First-principles data

* La6RuRh2Ir in R3: r²SCAN number of electrons in occupied 4d states per Rh atom 8.4, E_F-referenced center of mass of the occupied Rh 4d partial DOS -2.51 eV, number of electrons in occupied 5d states per Ir atom 8.0, E_F-referenced center of mass of the occupied Ir 5d partial DOS -2.63 eV
* NaLiCu₂Cl₄ in No. 121: r2SCAN shifted to the HSE06 gap long-wavelength refractive index 1.73, ε_inf 3.00, RI at 589 nm 1.77, Δn (long-wavelength limit) 0.047, birefringence value (Δn) at λ = 589 nm 0.056, Abbe no. 29